DFT results

Compound & Symmetry & Method & Net magnetic moment [μB per atom] \\
\hline
orthorhombic Au3Mn2Pd3 & Pmmm & vdW-DF-cx & 1.15 \\